Calculated properties

| Formula | Symmetry | Case | Functional | Volume [Å³/atom] |
|---|---|---|---|---|
| Bi₂SbGaTe₆ | No. 8 | +0.75% equibiaxial strain in (100) | rev-vdW-DF2 | 33 |